DFT results

- SbGa2AlN4 in P-42m: DFT-PBEsol lowest optical phonon frequency at Γ (imaginary shown as negative) 99.94 cm⁻¹
- HfZr2S6 (hafnium zirconium sulfide) in P-3m1: MACE-MPA-0 (machine-learned potential) lowest optical phonon frequency at Γ (imaginary shown as negative) 42.39 cm⁻¹
- TiPtS4 (titanium platinum sulfide) in P2/m: PBE+D3(BJ) lowest optical phonon frequency at Γ (imaginary shown as negative) -204.8 cm⁻¹
- MgZnO2 in R3m, +1.5% biaxial strain in the (0001) plane: MACE-MPA-0 (machine-learned potential) lowest optical phonon frequency at Γ (imaginary shown as negative) 119.9 cm⁻¹
- LaOBiS2 in P4/nmm, +0.75% [110] uniaxial strain: PBE+D3(BJ) lowest optical phonon frequency at Γ (imaginary shown as negative) -54.71 cm⁻¹
- ZnSiN2 in P3m1, +1% uniaxial strain along [0001]: PET-OMAD-S (machine-learned potential) lowest optical phonon frequency at Γ (imaginary shown as negative) 162.3 cm⁻¹
- HfZr2SiO8 in I-4: DFT-PBE lowest optical phonon frequency at Γ (imaginary shown as negative) 97.85 cm⁻¹, average ε_∞ 4.880, long-wavelength index of refraction (isotropic average) 2.209, birefringence n_∥ − n_⊥ relative to the optic axis -0.070
- ZrSi in Cmmm, on the lattice of TiSi: DFT (LDA) lowest optical phonon frequency at Γ (imaginary shown as negative) 199.0 cm⁻¹
- MgY2NiCd intermetallic in Cmmm: PET-OMat-S (machine-learned potential) lowest optical phonon frequency at Γ (imaginary shown as negative) 62.21 cm⁻¹
- ordered HgSe0.5S0.5 in P-4m2, (100) biaxial strain, ε = -2.4%: DFT-PBE lowest optical phonon frequency at Γ (imaginary shown as negative) 16.29 cm⁻¹
- SbNbO4 in Cmmm: DFT (LDA) lowest optical phonon frequency at Γ (imaginary shown as negative) -210.9 cm⁻¹
- CaMg2Bi2 intermetallic in P-3m1: DFT-r2SCAN lowest optical phonon frequency at Γ (imaginary shown as negative) 58.64 cm⁻¹
- Pt3Al intermetallic in Pm-3m, constrained to the Pt3In lattice: DFT-PBEsol lowest optical phonon frequency at Γ (imaginary shown as negative) 73.51 cm⁻¹
- K2TaSbO6 in Fm-3m: AM05 lowest optical phonon frequency at Γ (imaginary shown as negative) 131.0 cm⁻¹
- ZrTi2 intermetallic in P6/mmm, (0001) biaxial strain, ε = +1.5%: EAM (force field) lowest optical phonon frequency at Γ (imaginary shown as negative) -58.59 cm⁻¹
- NaBiS2 (sodium bismuth sulfide) in R-3m: DFT-PBE lowest optical phonon frequency at Γ (imaginary shown as negative) 91.53 cm⁻¹